DFT results

formula; system; functional; remark; result
reaction WH2Cp2* + H* → WHCp2* + H2* on W(110); -; harmonic transition-state theory on RPBE//rev-vdW-DF2; "an adsorbate's ring lies on the surface, and has nearly left its metal; the barrier may be far too high, as the path may not begin at the reactant's lowest pose"; "log10 of the forward rate constant in s⁻¹ at 200 °C, per site at unit coverages -6.1; log10 of the forward rate constant in s⁻¹ at 300 °C, per site at unit coverages -2.5; log10 of the forward rate constant in s⁻¹ at 400 °C, per site at unit coverages -0.1; log10(k_rev/s⁻¹) at 300 °C, per site at unit coverages 3.0"
clean (100) facet of the cubic polymorph of TaN (distorted structure); "C atom (bonded to 3 H and N; one of 8 alike) of intact adsorbed Hf(NMe2)4, areal coverage of 0.65 per square nanometer"; r2SCAN on r2SCAN+rVV10 geometries; "the thin slab distorts; the surface is metastable, as it has a lower form; the hole is probably overscreened in this small cell; a charge-transfer final state, so the main line may lie higher"; "QTAIM charge of C in the presence of the core hole, including the hole's charge -0.78 e; increase in the adsorbate's Bader electron population with the core hole (an overestimate of the charge transfer) 0.79"